First-principles data

1. Sr4Cu2O7 (P21/c), O vacancy, site 4e at 0.0 0.51 0.77: r²SCAN with HSE06 band edges (remark: further charges may be stable) (+/0) donor level above the valence band 1.28 eV, (+/0) donor level below the conduction band 0.89 eV